DFT results

* clean Si(001)-(2×1), reaction SiH2Cl2(g) → SiHCl2* + H* (dissociative adsorption) at neighbouring atoms of two dimers in one row (bare Si and bare Si), 2.36 nm² cell: transition-state theory on rev-vdW-DF2//r2SCAN+rVV10 (remark: r2SCAN+rVV10 missed its lab check on barriers; the path was followed in a higher electronic state) log10 k (s⁻¹) for barrier crossing from the adsorbed state, 800 °C 10.3, log10 k (s⁻¹) for barrier crossing from the adsorbed state, 1000 °C 10.6
* α-quartz SiO₂(101̄0) at a vicinal silanol density of 7.6 nm⁻², reaction O-H* + WF6 → O-WF5* + HF (first ligand exchange), 1.31 nm² cell: transition-state theory on r2SCAN+rVV10 (remark: this method missed its lab check on barriers) log10 k (s⁻¹) for barrier crossing from the adsorbed state, 300 °C 6.9, log10 k (s⁻¹) for barrier crossing from the adsorbed state, 400 °C 7.5
* (0001)-oriented beta-Si₃N₄ with surface concentrations of 6.0 NH₂/nm2 and 6.0 NH/nm2, reaction N-SiH2(NH2)* + NH3 → N-SiH(NH2)2* + H2 (co-reactant's ligand exchange; following N-H* + SiH2(NEt2)2 → N-SiH2(NEt2)* + HNEt2 and then N-SiH2(NEt2)* + NH3 → N-SiH2(NH2)* + HNEt2; the grafted Si is bonded to one NH of the surface), 1.50 nm² cell: transition-state theory on HSE06-D3(BJ)//r2SCAN+rVV10 (remark: r2SCAN+rVV10 missed its lab check on barriers) log10 k for the surface reaction of the adsorbed reactant (k in s⁻¹, 300 °C) -2.0, log10 k for the surface reaction of the adsorbed reactant (k in s⁻¹, 400 °C) 0.0
* bare Pt(111), reaction Me* → CH2* + H* (ligand's decomposition on a metal; following CH4 → Me* + H), 1.07 nm² cell: transition-state theory on r2SCAN+rVV10 (remark: its electronic state is in doubt) log10 k (k in s⁻¹) at 100 °C 3.8, log10 k (k in s⁻¹) at 200 °C 5.5, log10 k (k in s⁻¹) at 300 °C 6.6, log10 k (k in s⁻¹) at 400 °C 7.4
* Ge(111) with a monolayer of H (one on each outermost Ge atom), etch step (*Ge)SiH2F + HF(g) + H2O(g) → *GeH + H2O(g) + SiH2F2(g) (HF breaking the last Si-Ge back bond, with H2O as the proton's relay), 1.25 nm² cell: transition-state theory on rev-vdW-DF2//r2SCAN+rVV10 (remark: r2SCAN+rVV10 missed its lab check on barriers) log₁₀ of the surface reaction rate constant k (s⁻¹) from the adsorbed state at 25 °C 0.0, log₁₀ of the surface reaction rate constant k (s⁻¹) from the adsorbed state at 250 °C 4.2, log₁₀ of the surface reaction rate constant k (s⁻¹) from the adsorbed state at 600 °C 6.4
* Si₀.₅Ge₀.₅(100)(2×1) with two Cl per dimer (one on each atom), etch step (*Ge)GeCl3 → *GeCl + GeCl2(g) (GeCl2 leaving; once the site has reacted with 2 HCl), at the Ge that starts bonded to Cl at 2.15, Cl at 2.15, Cl at 2.16 and Ge at 2.49 Å, whose 2.15 Å bond breaks, whose 2.49 Å bond breaks, 1.22 nm² cell: transition-state theory on r2SCAN+rVV10 (remark: this method missed its lab check on barriers; includes the strain of a crowded layer; one random arrangement of the alloy) log₁₀ k at 25 °C (barrier crossing, k in s⁻¹) -3.4, log₁₀ k at 250 °C (barrier crossing, k in s⁻¹) 3.8, log₁₀ k at 600 °C (barrier crossing, k in s⁻¹) 7.6
* bare anatase TiO2(101), reaction MoO2Cl2 → MoO2Cl* + Cl* (dissociative adsorption), 1.16 nm² cell: transition-state theory on rev-vdW-DF2//r2SCAN+rVV10 (remark: r2SCAN+rVV10 missed its lab check on barriers; a lower path may exist) log10 k (s⁻¹) for barrier crossing from the adsorbed state, 100 °C 10.1
* clean (111) surface of Ni, reaction H2O → OH* + H* (dissociative adsorption), 0.83 nm² cell: transition-state theory on rev-vdW-DF2//r2SCAN+rVV10 (remark: r2SCAN+rVV10 missed its lab check on barriers) log10 k (s⁻¹) for barrier crossing from the adsorbed state, 300 °C 6.0, log10 k (s⁻¹) for barrier crossing from the adsorbed state, 400 °C 7.0
* OH-covered a-Al₂O₃ with 7.2 OH nm⁻², reaction O-H* + ZnEt2 → O-ZnEt* + C2H6 (first ligand exchange), 1.11 nm² cell: transition-state theory on rev-vdW-DF2//r2SCAN+rVV10 (remark: r2SCAN+rVV10 missed its lab check on barriers; one patch of a glass that a learned potential made) log10 k (s⁻¹) for barrier crossing from the adsorbed state, 100 °C 8.8, log10 k (s⁻¹) for barrier crossing from the adsorbed state, 200 °C 9.5, log10 k (s⁻¹) for barrier crossing from the adsorbed state, 300 °C 10.0, log10 k (s⁻¹) for barrier crossing from the adsorbed state, 400 °C 10.3
* (110) surface of molybdenum carrying 0.9 I per nm² on the terrace, etch step *MoI + *I → MoI2(g) (the Mo is an adatom, and takes I from the terrace), 1.12 nm² cell: transition-state theory on RPBE//r2SCAN+rVV10 (remark: not checked against measurements; a higher saddle may lie on the way; the products lie above the transition state) log10 k for crossing the barrier at 25 °C (k in s⁻¹) 7.5, log10 k for crossing the barrier at 250 °C (k in s⁻¹) 9.7, log10 k for crossing the barrier at 600 °C (k in s⁻¹) 10.8
* OH-covered a-InGaZnO₄ with 6.9 OH nm⁻², reaction O-HfCl3* + H2O → O-HfCl2(OH)* + HCl (co-reactant's ligand exchange; following O-H* + HfCl4 → O-HfCl3* + HCl; the grafted Hf is bonded to one O and one OH of the surface), 1.16 nm² cell: transition-state theory on HSE06-D3(BJ)//r2SCAN+rVV10 (remark: r2SCAN+rVV10 missed its lab check on barriers; a higher saddle may lie on the way; one patch of a glass that a learned potential made; other bonds change too; the products lie above the transition state; the reference surface relaxed to a lower form; the saddle may be that of another motion) log10 k (s⁻¹) for barrier crossing from the adsorbed state, 100 °C -2.1, log10 k (s⁻¹) for barrier crossing from the adsorbed state, 200 °C 1.3, log10 k (s⁻¹) for barrier crossing from the adsorbed state, 300 °C 3.5, log10 k (s⁻¹) for barrier crossing from the adsorbed state, 400 °C 5.1
* (110) RuAl with 1.0 Cl nm⁻² on its terrace, etch step *Ru + *Cl → RuCl(g) (the Ru is an adatom, and takes Cl from the terrace), 1.00 nm² cell: transition-state theory on r2SCAN+rVV10 (remark: not checked against measurements; r2SCAN+rVV10's magnetism here may be an artefact; the products lie above the transition state) log10 k for crossing the barrier at 25 °C (k in s⁻¹) 7.7, log10 k for crossing the barrier at 250 °C (k in s⁻¹) 10.0, log10 k for crossing the barrier at 600 °C (k in s⁻¹) 11.2
* pristine wurtzite ZnO(101̄0), etch step *OH + *OH → *O + H2O(g) (H2O forming from OH and a neighbouring OH; once the site has reacted with 2 HF), 1.34 nm² cell: transition-state theory on RPBE//r2SCAN+rVV10 (remark: not checked against measurements; the initial surface may have a lower form; the products lie above the transition state) log₁₀ k at 25 °C (barrier crossing, k in s⁻¹) -11.8, log₁₀ k at 250 °C (barrier crossing, k in s⁻¹) -1.0, log₁₀ k at 600 °C (barrier crossing, k in s⁻¹) 4.8
* hydroxylated monoclinic HfO2(001), with 7.6 bridging OH per nm², reaction O-H* + O-Ti(OiPr)3* → (O)2Ti(OiPr)2* + iPrOH (later ligand exchange; following O-H* + Ti(OiPr)4 → O-Ti(OiPr)3* + iPrOH; the grafted Ti is bonded to two O and one OH of the surface), 1.06 nm² cell: transition-state theory on rev-vdW-DF2//r2SCAN+rVV10 (remark: r2SCAN+rVV10 missed its lab check on barriers; the products lie above the transition state) log₁₀ k at 100 °C (barrier crossing, k in s⁻¹) 4.3, log₁₀ k at 200 °C (barrier crossing, k in s⁻¹) 6.1, log₁₀ k at 300 °C (barrier crossing, k in s⁻¹) 7.3, log₁₀ k at 400 °C (barrier crossing, k in s⁻¹) 8.2
* clean (111) surface of Al, reaction GeH4 → GeH3* + H* (dissociative adsorption), 1.10 nm² cell: transition-state theory on r2SCAN+rVV10 (remark: this method missed its lab check on barriers) log10 k (s⁻¹) for barrier crossing from the adsorbed state, 300 °C 6.8, log10 k (s⁻¹) for barrier crossing from the adsorbed state, 400 °C 7.6
* otherwise clean AlAs(110), reaction C2H5* + H* → C2H6(g) (recombinative desorption) at two top atoms that face each other across a trough (Al-C2H5 and As-H), 1.36 nm² cell: transition-state theory on rev-vdW-DF2//r2SCAN+rVV10 (remark: r2SCAN+rVV10 missed its lab check on barriers) log10 k (k in s⁻¹) at 400 °C 6.0, log10 k (k in s⁻¹) at 550 °C 7.2, log10 k (k in s⁻¹) at 700 °C 8.0
* clean (110) surface of Cu, reaction WCl5 → WCl4* + Cl* (dissociative adsorption), 1.08 nm² cell: transition-state theory on rev-vdW-DF2//r2SCAN+rVV10 (remark: r2SCAN+rVV10 missed its lab check on barriers) log10 k (s⁻¹) for barrier crossing from the adsorbed state, 100 °C 10.5, log10 k (s⁻¹) for barrier crossing from the adsorbed state, 200 °C 11.0, log10 k (s⁻¹) for barrier crossing from the adsorbed state, 300 °C 11.3, log10 k (s⁻¹) for barrier crossing from the adsorbed state, 400 °C 11.5
* OH-covered a-Ta₂O₅ with 4.7 OH nm⁻², reaction O-H* + O-HfCl3* → (O)2HfCl2* + HCl (later ligand exchange; following O-H* + HfCl4 → O-HfCl3* + HCl; the grafted Hf is bonded to two O and one OH of the surface), 1.27 nm² cell: transition-state theory on rev-vdW-DF2//r2SCAN+rVV10 (remark: r2SCAN+rVV10 missed its lab check on barriers; may be largely strain; one patch of a glass that a learned potential made; the products lie above the transition state) log10 k (k in s⁻¹) at 100 °C 2.7, log10 k (k in s⁻¹) at 200 °C 4.9, log10 k (k in s⁻¹) at 300 °C 6.3, log10 k (k in s⁻¹) at 400 °C 7.3
* Si(001)-(2×1):H with one P atom immediately below the reaction site, which is itself not part of the H coverage, reaction SiH2Cl2(g) → SiH2Cl* + Cl* (dissociative adsorption) at the two atoms of one dimer (bare Si and bare Si), 2.36 nm² cell: transition-state theory on r2SCAN+rVV10 (remark: this method missed its lab check on barriers; a lower path may exist) log10 k (s⁻¹) for barrier crossing from the adsorbed state, 1000 °C 10.8
* monolayer MoS2, with one top S in 16 missing, reaction TiCl4 → TiCl3* + Cl* (dissociative adsorption), 1.40 nm² cell: transition-state theory on rev-vdW-DF2//r2SCAN+rVV10 (remark: r2SCAN+rVV10 missed its lab check on barriers; a spin crossing wasn't calculated; its electronic state is in doubt; the saddle may be that of another motion) log10 k (s⁻¹) for barrier crossing from the adsorbed state, 300 °C 3.6, log10 k (s⁻¹) for barrier crossing from the adsorbed state, 400 °C 4.7
* hydroxylated monoclinic ZrO₂(1̄11) with 2.3 singly coordinated (terminal) OH, 2.3 bridging OH and 2.3 H₂O per nm², reaction O-H* + Ti(NMe2)4 → O-Ti(NMe2)3* + HNMe2 (first ligand exchange), 1.33 nm² cell: transition-state theory on r2SCAN+rVV10 (remark: this method missed its lab check on barriers; a barrierless path may exist; a lower path may exist) log10 k (s⁻¹) for barrier crossing from the adsorbed state, 100 °C 11.2, log10 k (s⁻¹) for barrier crossing from the adsorbed state, 200 °C 11.5, log10 k (s⁻¹) for barrier crossing from the adsorbed state, 300 °C 11.6, log10 k (s⁻¹) for barrier crossing from the adsorbed state, 400 °C 11.8
* GaF₃(011̄2), fivefold site, ligand transfer F* + Al(C2H5)3 → C2H5* + AlF(C2H5)2, which hands C2H5 to a top Ga atom (originally bonded to 5 F), 2.01 nm² cell: transition-state theory on HSE06-D3(BJ)//r2SCAN+rVV10 (remark: r2SCAN+rVV10 missed its lab check on barriers; a lower path may exist; the products lie above the transition state) log10 k (k in s⁻¹) at 150 °C, starting from the adsorbed state 6.2, log10 k (k in s⁻¹) at 250 °C, starting from the adsorbed state 7.4, log10 k (k in s⁻¹) at 350 °C, starting from the adsorbed state 8.2
* β2(2×4) reconstruction of otherwise bare GaAs(001), reaction AsHC(CH3)3* → AsH* + H* + CH2C(CH3)2(g) (β-hydride elimination; the group's β H atom goes to a surface Ga atom that is two bonds from its site) at a threefold atom at the trench's edge and the dimer atom that it bears (Ga-AsHC(CH3)3 and As-H), 2.55 nm² cell: transition-state theory on RPBE//r2SCAN+rVV10 (remark: not checked against measurements; a lower path may exist; the reference surface relaxed to a lower form) log10 k (k in s⁻¹) at 400 °C -5.0, log10 k (k in s⁻¹) at 550 °C -1.6, log10 k (k in s⁻¹) at 700 °C 0.7